Calculated properties

Compound & Space group & Case & Functional & Remark & Mobility of electrons in the photodiode [cm²/(V s)] & Mobility of holes in the photodiode [cm²/(V s)] \\
\hline
YPb2SbO6 & C2/c & - & AMSET (on HSE06's bands) & - & 33.4 & 8.6 \\
KC2N3 & P2_1/c & - & AMSET (on r2SCAN's bands) & - & 0.1 & 0.1 \\
ZnNa2SiO4 & Pc & - & AMSET (on r2SCAN's bands) & - & 45.6 & 1.4 \\
AlCdAgTe3 & Cm & wavelength: 540, thickness: 2000, diameter: 50, bias: 3, gap: HSE06, bands: semilocal & AMSET (on r2SCAN's bands) & - & 486.7 & 61.6 \\
SiSe2 & P2_1/c & - & AMSET (on r2SCAN's bands) & - & 51.5 & 11.0 \\
Ca7SiN6 & Pbcn & - & AMSET (on r2SCAN's bands) & - & 69.7 & 3.3 \\
CuBa2O2Cl & R-3m & - & AMSET (on r2SCAN's bands) & - & 3.8 & 0.3 \\
RuPSe & P2_1/c & wavelength: 850, thickness: 800, diameter: 10, bias: 2.8, gap: HSE06, bands: hse06, shift: -0.29 & AMSET (on HSE06's bands) & with an input set by hand & 56.4 & 206.0 \\
MoAl2O6 & P4_2/mnm & wavelength: 193, thickness: 2000, diameter: 80, bias: 5, gap: HSE06, bands: hse06 & AMSET (on HSE06's bands) & - & 50.2 & 29.4 \\
Zn2Ge3O8 & C2/m & - & AMSET (on r2SCAN's bands) & - & 172.7 & 4.0 \\
PtGeSe & Pca2_1 & - & AMSET (on r2SCAN's bands) & - & 902.7 & 340.3 \\
SnNaRbTe5 & I4/mcm & - & AMSET (on HSE06's bands) & - & 165.7 & 47.2 \\